Computed values

1. trifluoroamine oxide in R3m: rev-vdW-DF2 density 1.83 g/cm³, energy above competing phases 11 meV/atom
2. Cu3TaPo4 in P-43m, temperature: 600, bands: hse06, carriers: electrons, doping: 19: phonons at Γ and the response to a field (r2SCAN) static permittivity, as AMSET was given it 10.5, polar phonon's effective energy 9 meV